## YMnSi (P4/nmm), (100) surface, 9.7 Å film
PBE results
remark: doubtful: it includes the strain energy of another functional's geometry
E_surf: 1.76 J/m2

## InBi intermetallic (No. 129), (100)-oriented surface, 9.7 Å thick film
PBE results
remark: doubtful: it includes the strain energy of another functional's geometry
E_surf: 0.37 J/m2